Crystal	System	Functional	Remark	Relative energy ΔE referenced to 0.25 perovskite SrZrO$_3$ and 0.75 perovskite SrSnO$_3$ [meV per formula unit]
perovskite SrZrO3 with 6 Sn for Zr in 8 formula units	one quasi-random cell, stress-free	r2SCAN+rVV10	not checked against measurements	-28.3